Q: What does GGA-PBEsol give for Cd2SrK2O4 [C2/m] (remark: without LO-TO splitting)?
A: The highest zone-center phonon is 494 cm-1.

Task: estimate the HSE result for the (100) Ga4ZnMg3 surface [Immm] (7.5 Å film) (remark: doubtful: it includes the strain energy of another functional's geometry).
Answer: surface energy 0.7 J/m2